Simulation summary

We ran HISS on MgSc3Pt2 in P4/mmm and found that its computed band gap E_g is 0.0 eV.
We ran MS-PBEl on Zr2PdSb3 in P-4m2 and found that its computed band gap E_g is 0.0 eV.
When TiNi2P2 in I4/mmm is calculated with HSE06, the computed band gap E_g is 0.0 eV.
When YZn2 in P-62m is calculated with LDA, the computed band gap E_g is 0.0 eV.
We ran HSE06 on Ti3Ge2Si4 in C222 and found that its computed band gap E_g is 0.0 eV.
We ran HSE06 on Ir4Sb3AsTe4 in Cm (remark: doubtful) and found that its computed band gap E_g is 0.4 eV.
We ran HSE03+SOC on TaTiZnGa in I-4m2 (on the lattice of ZrTiZnGa) and found that its computed band gap E_g is 0.0 eV.
When Pd7Tl in I4/mmm is calculated with r²SCAN+SOC, the computed band gap E_g is 0.0 eV.
We ran HSE06 on In2AlGaSe4 in C2 and found that its computed band gap E_g is 0.7 eV.
When Pb3Mg2S5 in R-3m (on the lattice of Pb3Cd2S5) is calculated with rSCAN, the computed band gap E_g is 1.1 eV.
When Hf3S5Te in R3 is calculated with r²SCANh, the computed band gap E_g is 1.6 eV.
When NiSbSe in Pmn2_1 (on the lattice of CuSbSe) is calculated with PBEsol, the computed band gap E_g is 0.0 eV.